DFT results

Calculations on the aqueous cleavage of the Si-N bond of SiF3-NHSiH3 (a cluster model of silicon nitride) by H3PO4 (3 further explicit waters, etchant at 1 mol/L, associative path) with ωB97M-V/C-PCM//B3LYP-D4 (remark: this method missed its lab check) yield a free energy of intermediate 1 (adduct) at 25 °C with respect to the separated reactants of 14.7 kJ/mol.